YB in R-3m, #166 / r²SCAN+D4 / net moment 0.00 μB per atom